Simulation summary

BiSbTe3 [P2/m]
functional: HSE06 hybrid DFT
theoretical band-gap energy: 0.35 eV

ordered Cd₀.₅Zn₀.₅Cl₂ [C2/m, No. 12]
functional: HSE06@PBE
theoretical band-gap energy: 4.99 eV

SnS₂ [Fd3̄m, No. 227], (001) face, 7.9 Å film
functional: BLYP+D3(BJ)
theoretical band-gap energy: 0.88 eV
lab value: bulk SnS2 (hexagonal, P-3m1): band gap = 2.3 eV

Zn₆Ga₂AlBN₈ [P1, No. 1]
functional: HSE06@PBE
theoretical band-gap energy: 1.97 eV